First-principles data

| Compound | Case | Functional | Remark | Vibrational frequency in the harmonic approximation [cm⁻¹] |
|---|---|---|---|---|
| α-cristobalite SiO2(101) with 4.9 single silanols per nm² | band of the torsion of OH bonded to Ta (the lower in wavenumber of 2 such; one mode per cell) at the reacting site before the step Ta-O-H* + HfCl4 → Ta-O-HfCl3* + HCl (earlier: TaCl5 binds at O-H and loses Cl as HCl, then H2O replaces the grafted group's Cl with OH, releasing HCl (four times)), 1.6 nm² cell | rev-vdW-DF2 | such values missed their lab check in r2SCAN+rVV10; less sure, as it couples to atoms that were held | 442 |